BaZnSb2 (Pnma)
functional: r2SCAN+rVV10
mean Bader charge on barium atoms: 1.28 e
mean Bader charge on zinc atoms: 0.29 e
mean Bader charge on antimony atoms: -0.79 e

Sc3Ni7P4 (C2/m)
functional: DFT (r2SCAN)
magnetic moment: 0.00 μ_B/atom